First-principles data

Zr2TiCrN4 (space group P2/m) was studied in PET-OMat-S (machine-learned potential), where its formation energy equals -1.4 eV per atom.
Within DFT-r2SCAN, ScMn2AlAs (space group I4mm) (ferromagnetic configuration) (remark: doubtful: it includes the strain energy of another functional's geometry) is found to have a formation energy of -0.4 eV per atom.
Within DFT-r2SCAN, Cd5S4Te (space group R3m) (remark: doubtful: it includes the strain energy of another functional's geometry) is found to have a formation energy of -0.7 eV per atom.
HfZr2MoN4 (space group Pmm2) was studied in MS2 (remark: doubtful: it includes the strain energy of another functional's geometry), where its formation energy equals -1.5 eV per atom.
Within SevenNet-0 (machine-learned potential), Ta2Nb4C3 (space group C2/m) (44% unlike-species pairs, C2/m ordering) is found to have a formation energy of -0.6 eV per atom.
Mn6FePtN2 (space group P4/mmm) was studied in PET-OMat-S (machine-learned potential), where its formation energy equals -0.3 eV per atom.
Cd2OSe (space group R-3m) was studied in revPBE, where its formation energy equals -0.6 eV per atom.
Within SevenNet-l3i5 (machine-learned potential), Ta2NbPS10 (space group Pmm2) is found to have a formation energy of -0.4 eV per atom.
SnSi5C6 (space group P3m1) was studied in DFT-PBEsol, where its formation energy equals 0.0 eV per atom.
Al2TaNbO8 (space group Pnc2) was studied in DFT-r2SCAN, where its formation energy equals -3.2 eV per atom.
Sn3S4Se2 (space group P-3m1) (33% unlike-species pairs, P-3m1 ordering) was studied in PBE+D3(BJ), where its formation energy equals -0.5 eV per atom.
In3GaSe2S2 (space group P3m1) was studied in PET-MAD-S 1.6+D3(BJ) (machine-learned potential), where its formation energy equals -0.7 eV per atom.
Hg4SbB3O10 (space group Cm) was studied in DFT-PBE, where its formation energy equals -1.2 eV per atom.
ScGe2SbTe5 (space group P3m1) was studied in revPBE (remark: doubtful: it includes the strain energy of another functional's geometry), where its formation energy equals -0.4 eV per atom.
WMo3N2 (space group C2/m) was studied in DFT-PBEsol (remark: doubtful: it includes the strain energy of another functional's geometry), where its formation energy equals -0.4 eV per atom.
H2PbCo2As2O10 (space group C2/m) was studied in DFT-PBE, where its formation energy equals -1.1 eV per atom.